Computed values

| Compound | Case | Theory | Remark | Result |
|---|---|---|---|---|
| gas-phase dissociative electron attachment e⁻ + MoCl3(OEt) → MoCl3 + OEt⁻ | - | ωB97M-V//ωB97X-D3(BJ) | not checked against measurements | thermochemical threshold energy at 0 K 1.65 eV |
| gas-phase dissociative electron attachment e⁻ + Rh(MeCp)(cod) → Rh(MeCp)⁻ + cod | cod: 1,5-cyclooctadiene | B2GP-PLYP-D3(BJ)//ωB97X-D3(BJ) | not checked against measurements | thermochemical threshold energy at 0 K 3.66 eV |
| Al(N(CH3)2)I adsorbed on Al-terminated θ-CuAl2(001) | - | rev-vdW-DF2 | - | shortest bond from adsorbate Al to surface Al 2.58 Å; shortest bond from adsorbate N to surface Al 2.01 Å; Al-N bond length within the adsorbate 1.97 Å; C-N bond length within the adsorbate 1.49 Å; Al-I bond length within the adsorbate 2.54 Å |
| the reaction Al(CH3CH(CH2)CH3)F2* → AlF2* + CH3CH(CH2)CH3* on Al-terminated RuAl(100) | - | optB88-vdW//rev-vdW-DF2 | this method puts whole depositions too far uphill | reaction energy (each species adsorbed separately) 0.76 eV |
| dissociation of adsorbed SiH2SiH2 into 2 adsorbed SiH2 on the Si-terminated NiSi2(111) surface | - | r²SCAN+rVV10//rev-vdW-DF2 | not checked against measurements | reaction energy (each species adsorbed separately) 0.40 eV |
| electron-induced cleavage of a free Fe(CO)4 molecule into neutral Fe(CO)3, the CO⁺ fragment ion and 2 outgoing electrons | - | B2GP-PLYP-D3(BJ)//ωB97X-D3(BJ) | not checked against measurements; a ground state's spin is unsure; spin-contaminated | thermochemical threshold energy at 0 K 15.68 eV |
| clean TiN (100) facet | reaction WF6 → WF6* (between the inhibitors) at a full inhibitor layer of acetylacetone (enol) (bound by Hacac → C5H7O2* + ½ H2; 3.4 per nm²), less one molecule per cell,, in-plane cell area 1.78 nm² | rev-vdW-DF2//r²SCAN+rVV10 | not checked against measurements | reaction energy (from the separated reactants to the adsorbed products) -1.70 eV |
| am-Al2O3 with a surface OH concentration of 7.2 per nm² | surface O atom (bonded to 2 Al; accepting an H bond from N; 1.9 Å below the adsorbate-free surface's top heavy atom) beside reacted Ta(NMe2)5 (turned into C10H31N5Ta (with H from the slab, on O)), at a coverage of 0.45/nm² | HSE06 ΔSCF on r²SCAN+rVV10 geometries | its lab check passed, but had no case like this; one small patch, and a learned potential made the glass; the surface is metastable, as it has a lower form; other products may be lower | core-level O 1s binding energy (from the vacuum level of the adsorbate-free surface, calibrated to one measured line) 534.69 eV; core-level O 1s binding-energy shift (relative to the substrate's own line) -1.30 eV |